First-principles data

formula  system  method  remark  result
ring opening of adsorbed cyclo[CCCHCHCHCH] to adsorbed CCHCHCHCHC on Si-terminated Mo5Si3(110)  -  r2SCAN+rVV10//rev-vdW-DF2  the same calculation in rev-vdW-DF2 missed its lab check  barrier height from the adsorbed reactant to the transition state 1.71 eV
a bilayer of MoSSe (S-Mo-Se from the bottom) on MoSSe (Se-Mo-S from the bottom) with its upper layer shifted 5/12 of the cell's long diagonal from AbA AbA stacking  at +4% biaxial strain, sites lettered from the bottom, anions in capitals, AbA BcB is at 1/3  r2SCAN+rVV10  not checked against measurements  total energy referenced to the AbA BcB-stacked structure 10.39 meV per unit cell; vertical distance between the nearest atomic planes of adjacent layers 3.069 Å; electrostatic potential jump from the vacuum below to the vacuum above -48.5 mV
zinc-blende cadmium telluride  In at the Cd position complexed with Cl at the Te position (InCd–ClTe), charge 0, atom: Cd with 1 Cl at 2.75 Å and 3 Te at 2.80 to 2.82 Å, 2.8 Å from the defect  r2SCAN  -  ground-state q_Bader(Cd) 0.69 e; Δq_Bader(Cd) relative to the pristine bulk 0.09 e
wurtzite Al0.67Sc0.33N co-doped with Ca (8.33% of cation sites) and Ti (8.33% of cation sites)  zero external stress, random alloy modelled by one Al24Sc16Ti4Ca4N48 SQS  HSE06  this method missed its lab check  computed band gap (counting any defect levels) 2.86 eV